Calculated properties

| Crystal | Space group | System | Method | Result |
|---|---|---|---|---|
| CaY | R-3m | - | r2SCAN+rVV10 | theoretical density 2.90 g cm⁻³; formation energy ΔEcp relative to the most competing phases 47 meV per atom; crystal binding energy relative to isolated atoms 3.23 eV/atom; electronic density of states at the Fermi level N(EF) 0.83 per eV per atom |
| Zn2MnO4 | Pbam | - | r2SCAN | ΔHf -1.76 eV/atom |
| Sc4TiN5 | Immm | - | PBEsol | V/N 10.7 Å³ per atom |
| Mg4TeSe2S | P-4m2 | Sb_Te center | the study of a defect (r2SCAN+rVV10, against HSE06's band edges) | mid-gap defect formation energy in the most favourable chemical-potential limit 1.13 eV |